DFT results

* Mo-Al compound Mo3Al (Pm-3n), Cr3Si structure, sheared on the (011) plane in the [100] direction, all other stresses zero: r2SCAN meta-GGA small-strain shear modulus 112 GPa
* BeO (P63mc), wurtzite structure, in shear on (0001) along [2-1-10], other stresses relaxed: r2SCAN meta-GGA small-strain shear modulus 147 GPa
* V-Al compound VAl3 (I4/mmm), D022 structure, shear on the (001) plane in the [010] direction, remaining stresses relaxed to zero: r2SCAN meta-GGA small-strain shear modulus 116 GPa